1. orthorhombic NbO₈Ti₃ (space group Pmm2, orthorhombic), neutral Nb antisite on the Ti site (site 3 of 3), 24-atom cell: PBEsol+DMFT largest local d moment surviving at long times in the paramagnet 0.481 μB, largest equal-time local magnetic moment of any d shell 1.454 μB